{"compound": "NiAg2Cu5", "space_group": "Pmmm", "system": "Zn atom occupying a Cu lattice site (next to 2 Ag and 10 Cu), 1 in 20", "method": "DFT (LDA)", "remark": "doubtful: it includes the strain energy of another functional's geometry", "substitution energy [eV]": -0.4}
{"compound": "rhombohedral bismuth telluride", "space_group": "R-3m", "system": "Na atom occupying a Bi lattice site, 1 in 14", "method": "rVV10", "substitution energy [eV]": 0.0}